1. GdCuInO4 (space group I4mm): PBEsol net magnetization 1.00 μ_B/atom
2. Mn6AuGaC2 (space group P4/mmm), +0.5% isotropic strain within the (100) plane: PBE net magnetization 1.44 μ_B/atom
3. MgV2O4 (space group Imma), applied [100]–[001] shear of +4.5%: PBE net magnetization 0.57 μ_B/atom
4. Ba2SrVO5 (space group I4/mcm): r2SCAN net magnetization 0.00 μ_B/atom